Computed values

Crystal & Case & Functional & Remark & Si 2p3/2 BE (vs. E_vac of the adsorbate-free surface, one-point calibration to experiment) [eV] & ΔBE(Si 2p3/2) vs. the substrate peak [eV] \\
\hline
Si(100)-p(2×2) (clean, buckled dimers) & surface Si atom (bonded to 3 Si, and to Cl of the adsorbate; 0.3 Å below the adsorbate-free surface's top heavy atom) beside the adsorbed product of the step MoO2Cl2 → MoO2Cl* + Cl*, coverage 0.85 per nm² & PBEsol ΔSCF on r2SCAN+rVV10 geometries & its lab check passed, but had no case like this; the product may have lower forms; less sure, as electrons probably drifted into a level that the hole pulls down & 105.16 & 0.82 \\